Computed values

We ran DD-PBE0 on HSE06 geometries on substitutional platinum in Si (charge -1, spin 1/2, about C1 symmetry, nucleus: Si with 1 Pt at 2.34 Å and 3 Si at 2.34 to 2.38 Å, 2.34 Å from the atom with the most spin) (remark: not the lowest state that a search found; the ground state is unsure) and found that its net spin on the atom (in its Voronoi cell) is 0.160 electrons.

When P on Si's site next to interstitial C in 4H-SiC (P63mc) (4H polytype, charge +1, spin 1, on the hexagonal site of Si, about Cs symmetry, nucleus: P with 4 C at 1.70 to 1.82 Å, part of the defect, 2.61 Å from the atom with the most spin) is calculated with r²SCAN on HSE06 geometries, the net spin on the atom (in its Voronoi cell) is 0.086 electrons.